polar Pca2₁ ZrO2 containing Sc on 6.25% of cation sites together with compensating O-site vacancies on 1.56% of O sites (stress-free, single Zr30Sc2O63 special quasirandom structure, lowest-barrier path found without constraints for polarization reversal in 32 formula units) was studied in HSE06 on r2SCAN+rVV10 geometries, where its theoretical bandgap (at the transition state) equals 5.43 eV.